First-principles data

β-gallium oxide, K at the Ga position, gallium site having 4 oxygen neighbours, mean distance 1.84 Å, excess of spin-up over spin-down worth 4 μB at charge +2 and 3 μB at charge +1, charge +1 relaxed to a metastable form | DFT (r2SCAN) (remark: the same atoms are lower as another defect; the spin is unsure; one charge would lose its carrier to a band; such energies were too low in their lab check) | vertical emission energy if radiative (electron capture at charge +2) 2.54 eV
rutile titanium dioxide, Os at the Ti position, total magnetic moment 2 μB for q = 0 and 1 μB for q = -1 | DD-r²SCAN (remark: depends on the cell's size; the host also self-traps holes; such values missed their lab check) | vertical emission energy if radiative (hole capture at charge -1) 2.17 eV | vertical photoionization energy (hole release from charge 0) 3.38 eV
cuprite (cuprous oxide), Cl at the O position, total magnetic moment 1 μB for q = 0 and 0 μB for q = -1, metastable configuration at q = 0 | hybrid DFT (HSE06) (remark: it has rearranged away from the named sites; one charge is never the lowest (negative U); such energies were too low in their lab check) | vertical emission energy if radiative (electron capture at charge 0) 1.10 eV | vertical photoionization energy (electron release from charge -1) 1.59 eV | vertical emission energy if radiative (hole capture at charge -1) 0.44 eV | vertical photoionization energy (hole release from charge 0) 0.93 eV
cubic diamond (carbon), B–vacancy pair, total magnetic moment 2 μB for q = -1 and 1 μB for q = -2 | DD-r²SCAN (remark: the pair isn't bound at some charges; such values missed their lab check) | vertical emission energy if radiative (electron capture at charge -1) 0.88 eV | vertical photoionization energy (electron release from charge -2) 1.24 eV | vertical emission energy if radiative (hole capture at charge -2) 4.35 eV | vertical photoionization energy (hole release from charge -1) 4.70 eV
bixbyite yttrium oxide, Al at the Y position, Y site with O coordination number 6 and average bond distance 2.28 Å, supercell moment 1 μB for charge +1, 0 μB for charge 0 | HISS (remark: the host also self-traps holes; such values missed their lab check) | vertical emission energy if radiative (hole capture at charge 0) 0.08 eV | vertical photoionization energy (hole release from charge +1) 2.83 eV
alpha-alumina, Ag in an interstitial position, total magnetic moment 1 μB for q = 0 and 0 μB for q = -1, metastable configuration at q = 0 | HISS (remark: one charge is never the lowest (negative U); such values missed their lab check) | vertical emission energy if radiative (electron capture at charge 0) 0.45 eV | vertical photoionization energy (electron release from charge -1) 4.47 eV | vertical emission energy if radiative (hole capture at charge -1) 4.98 eV | vertical photoionization energy (hole release from charge 0) 9.00 eV
fluorite calcium fluoride, H in an interstitial position, total magnetic moment 1 μB for q = 0 and 0 μB for q = -1 | DFT (r2SCAN) (remark: one charge is never the lowest (negative U); such energies were too low in their lab check) | vertical emission energy if radiative (electron capture at charge 0) 1.32 eV | vertical photoionization energy (electron release from charge -1) 5.43 eV | vertical emission energy if radiative (hole capture at charge -1) 2.61 eV | vertical photoionization energy (hole release from charge 0) 6.71 eV
silicon, substitutional Bi dopant paired with Ni in an interstitial position, total magnetic moment 0 μB for q = +1 and 1 μB for q = 0 | hybrid DFT (HSE06) (remark: the pair isn't bound at some charges; such energies were too low in their lab check) | vertical emission energy if radiative (electron capture at charge +1) 0.07 eV | vertical photoionization energy (electron release from charge 0) 0.11 eV | vertical emission energy if radiative (hole capture at charge 0) 1.03 eV | vertical photoionization energy (hole release from charge +1) 1.07 eV
wurtzite ZnO [P63mc], Cu on Zn's site next to a vacancy of Zn, net spin 4 μB at charge +1 and 3 μB at charge 0 | DFT (r2SCAN) (remark: the spin is unsure; one charge would lose its carrier to a band; such energies were too low in their lab check) | vertical emission energy if radiative (electron capture at charge +1) 1.16 eV | vertical photoionization energy (hole release from charge +1) 0.10 eV
monoclinic hafnium oxide, Ca at the Hf position paired with a missing O atom, oxygen site having 3 hafnium neighbours, mean distance 2.08 Å, excess of spin-up over spin-down worth 0 μB at charge +2 and 1 μB at charge +1, charge +1 relaxed to a metastable form | hybrid DFT (HSE06) (remark: one charge is never the lowest (negative U); such energies were too low in their lab check) | vertical emission energy if radiative (electron capture at charge +2) 0.68 eV | vertical photoionization energy (electron release from charge +1) 3.00 eV
HZO [#7], La at the Zr position, total magnetic moment 3 μB for q = +2 and 2 μB for q = +1 | DD-r²SCAN (remark: the same atoms are lower as another defect; the spin is unsure; such values missed their lab check) | vertical emission energy if radiative (electron capture at charge +2) 4.06 eV
cadmium telluride, Ru at the Cd position, total magnetic moment 3 μB for q = +1 and 4 μB for q = 0, metastable configuration at q = +1 | hybrid DFT (HSE06) (remark: a lower electronic state was found; such energies were too low in their lab check) | vertical emission energy if radiative (electron capture at charge +1) 1.06 eV | vertical photoionization energy (hole release from charge +1) 0.45 eV
monoclinic zirconia [#14], Tc at the Zr position, total magnetic moment 0 μB for q = +3 and 1 μB for q = +2 | hybrid DFT (HSE06) (remark: such energies were too low in their lab check) | vertical emission energy if radiative (electron capture at charge +3) 3.69 eV
IGZO [#10], Ga antisite on the Zn site paired with a missing In atom, ordered-cation cell, In site, coordination number 6 (O), d_avg = 2.19 Å, M = 1 μB (q = -1), M = 0 μB (q = -2) | HISS (remark: such values missed their lab check) | vertical emission energy if radiative (electron capture at charge -1) 0.80 eV | vertical photoionization energy (electron release from charge -2) 3.45 eV | vertical emission energy if radiative (hole capture at charge -2) 0.59 eV | vertical photoionization energy (hole release from charge -1) 3.24 eV
aluminum nitride, Mo at the Al position, total magnetic moment 3 μB for q = 0 and 4 μB for q = -1, metastable configuration at q = 0 | DFT (r2SCAN) (remark: such energies were too low in their lab check) | vertical emission energy if radiative (electron capture at charge 0) 0.43 eV | vertical photoionization energy (electron release from charge -1) 1.85 eV | vertical emission energy if radiative (hole capture at charge -1) 3.06 eV | vertical photoionization energy (hole release from charge 0) 4.48 eV
zinc-blende SiGe, Ga at the Si position paired with a missing Ge atom, ordered alloy, total magnetic moment 0 μB for q = +1 and 1 μB for q = 0 | HISS (remark: the same atoms are lower as another defect; such values missed their lab check) | vertical emission energy if radiative (electron capture at charge +1) 1.11 eV | vertical photoionization energy (electron release from charge 0) 1.35 eV | vertical photoionization energy (hole release from charge +1) 0.24 eV
α-quartz SiO2 [P3221], Ag on Si's site, net spin 1 μB at charge 0 and 0 μB at charge -1 | hybrid DFT (HSE06) (remark: a lower electronic state was found; such energies were too low in their lab check) | vertical emission energy if radiative (electron capture at charge 0) 4.52 eV | vertical photoionization energy (electron release from charge -1) 6.68 eV | vertical emission energy if radiative (hole capture at charge -1) 1.14 eV | vertical photoionization energy (hole release from charge 0) 3.30 eV
MgO [Fm-3m], vacancy of Mg, net spin 4 μB at charge +2 and 3 μB at charge +1 | HISS (remark: the spin is unsure; such values missed their lab check) | vertical emission energy if radiative (electron capture at charge +2) 5.95 eV | vertical photoionization energy (hole release from charge +2) 1.86 eV
β-Si3N4 [P63/m], B on Si's site next to C on N's site, on the N site with 3 Si neighbours at a mean 1.74 Å, net spin 1 μB at charge -1 and 0 μB at charge -2, in a metastable form at charge -1 | HISS (remark: the pair isn't bound at some charges; such values missed their lab check) | vertical emission energy if radiative (electron capture at charge -1) 2.07 eV | vertical photoionization energy (electron release from charge -2) 3.75 eV | vertical emission energy if radiative (hole capture at charge -2) 2.88 eV | vertical photoionization energy (hole release from charge -1) 4.55 eV
4H-SiC [P63mc], Si on C's site next to interstitial H, on the quasi-cubic site of C, net spin 0 μB at charge +1 and 1 μB at charge 0, in a metastable form at charge 0 | HISS (remark: one charge is never the lowest (negative U); such values missed their lab check) | vertical emission energy if radiative (electron capture at charge +1) 0.31 eV | vertical photoionization energy (electron release from charge 0) 1.95 eV | vertical emission energy if radiative (hole capture at charge 0) 1.73 eV | vertical photoionization energy (hole release from charge +1) 3.37 eV
sinoite (disilicon dinitride oxide), Fe at the Si position, total magnetic moment 5 μB for q = -1 and 4 μB for q = -2 | hybrid DFT (HSE06) (remark: such energies were too low in their lab check) | vertical emission energy if radiative (electron capture at charge -1) 1.19 eV | vertical photoionization energy (electron release from charge -2) 2.74 eV | vertical emission energy if radiative (hole capture at charge -2) 3.86 eV | vertical photoionization energy (hole release from charge -1) 5.41 eV
bixbyite indium oxide, Zn at the In position paired with a missing In atom, on In bonded to 6 O at 2.18 Å on average and In bonded to 6 O at 2.19 Å on average, magnetization 3 μB per cell at charge +1 and 2 μB per cell at charge 0 | DFT (r2SCAN) (remark: the same atoms are lower as another defect; the spin is unsure; such energies were too low in their lab check) | vertical emission energy if radiative (electron capture at charge +1) 0.98 eV
gallium nitride, Be at the Ga position paired with Zn at the Ga position, total magnetic moment 1 μB for q = +1 and 0 μB for q = 0 | HISS (remark: one charge is never the lowest (negative U); such values missed their lab check) | vertical emission energy if radiative (electron capture at charge +1) 1.82 eV | vertical photoionization energy (hole release from charge +1) 2.23 eV
gallium phosphide, Ta at the Ga position, total magnetic moment 1 μB for q = +1 and 2 μB for q = 0 | HISS (remark: such values missed their lab check) | vertical emission energy if radiative (electron capture at charge +1) 1.49 eV | vertical photoionization energy (electron release from charge 0) 1.74 eV | vertical emission energy if radiative (hole capture at charge 0) 0.80 eV | vertical photoionization energy (hole release from charge +1) 1.05 eV
gallium arsenide, Te at the As position paired with a missing Ga atom, total magnetic moment 2 μB for q = 0 and 1 μB for q = -1 | DFT (r2SCAN) (remark: depends on the cell's size; such energies were too low in their lab check) | vertical emission energy if radiative (electron capture at charge 0) 0.67 eV | vertical photoionization energy (electron release from charge -1) 0.84 eV | vertical emission energy if radiative (hole capture at charge -1) 0.12 eV | vertical photoionization energy (hole release from charge 0) 0.29 eV
germanium, substitutional In dopant paired with a substitutional In dopant, total magnetic moment 0 μB for q = 0 and 1 μB for q = -1 | HISS (remark: the pair isn't bound at some charges; such values missed their lab check) | vertical emission energy if radiative (electron capture at charge 0) 0.47 eV | vertical photoionization energy (electron release from charge -1) 0.84 eV | vertical emission energy if radiative (hole capture at charge -1) 0.22 eV | vertical photoionization energy (hole release from charge 0) 0.59 eV
tetragonal strontium titanate [#140], Tc at the Ti position, total magnetic moment 1 μB for q = +2 and 2 μB for q = +1 | DD-r²SCAN (remark: depends on the cell's size; may include a distortion of the host itself; such values missed their lab check) | vertical emission energy if radiative (electron capture at charge +2) 1.28 eV | vertical photoionization energy (electron release from charge +1) 3.11 eV | vertical emission energy if radiative (hole capture at charge +1) 0.64 eV | vertical photoionization energy (hole release from charge +2) 2.48 eV
zinc-blende ZnSe [F-43m], Pb on Zn's site, net spin 0 μB at charge +2 and 1 μB at charge +1 | DFT (r2SCAN) (remark: such energies were too low in their lab check) | vertical emission energy if radiative (electron capture at charge +2) 1.51 eV | vertical photoionization energy (hole release from charge +2) 0.37 eV
rutile tin dioxide [#136], Cd at the Sn position, total magnetic moment 1 μB for q = -1 and 0 μB for q = -2 | HISS (remark: such values missed their lab check) | vertical emission energy if radiative (electron capture at charge -1) 0.79 eV | vertical photoionization energy (electron release from charge -2) 3.14 eV | vertical emission energy if radiative (hole capture at charge -2) 0.91 eV | vertical photoionization energy (hole release from charge -1) 3.26 eV
hexagonal lanthanum oxide, C at the O position, total magnetic moment 1 μB for q = +3 and 2 μB for q = +2, metastable configuration at q = +3 | DFT (r2SCAN) (remark: one charge is never the lowest (negative U); such energies were too low in their lab check) | vertical emission energy if radiative (electron capture at charge +3) 1.87 eV | vertical photoionization energy (electron release from charge +2) 4.02 eV
aluminum arsenide, Al antisite on the As site, total magnetic moment 1 μB for q = -1 and 0 μB for q = -2 | hybrid DFT (HSE06) (remark: such energies were too low in their lab check) | vertical emission energy if radiative (electron capture at charge -1) 0.21 eV | vertical photoionization energy (electron release from charge -2) 0.76 eV | vertical emission energy if radiative (hole capture at charge -2) 1.32 eV | vertical photoionization energy (hole release from charge -1) 1.87 eV